DFT results

crystal & system & method & remark & result \\
\hline
SiO2 on Si(110) & Si atom (bonded to 2 O at 1.61 to 1.62 Å and 2 Si at 2.30 to 2.33 Å; bonded to the added O; 1.1 Å into the Si from the interface) at interstitial O (charge 0; 0.7 Å into the Si from the interface) in a stack & HSE06 ΔSCF & atoms' shifts narrowly missed their lab check; one small model of the interface; the frozen core made Si's shifts 12% too large in test molecules & Si 2p CLS vs. the average BE inside defect-free Si 1.14 eV \\
4H-SiC with a nitrided SiO2 dielectric on its polar faces & Si atom (bonded to 3 O at 1.61 to 1.66 Å and 1 Si at 2.48 Å; 1.3 Å from the defect's centre; 4.0 Å into the amorphous SiO2 from the interface at the C face (000-1) of 4H-SiC) at an O vacancy (charge 0; 4.3 Å into the amorphous SiO2 from the interface at the C face (000-1) of 4H-SiC) in a stack & r2SCAN ΔSCF on HSE06 geometries & atoms' shifts narrowly missed their lab check; one small model of the interface; the frozen core made Si's shifts 12% too large in test molecules; includes this model's interface dipole & Si 2p BE shift (reference: mean peak position inside defect-free 4H-SiC) 1.98 eV \\